DFT results

When Ti3VO8 [Immm, no. 71] is calculated with optB88-vdW, the density of states within about 0.4 eV of the Fermi energy is 0.300 states/eV per atom, the near-E_F spin polarization is 83.69 % and the largest atomic spin magnetic moment is 0.812 μ_B.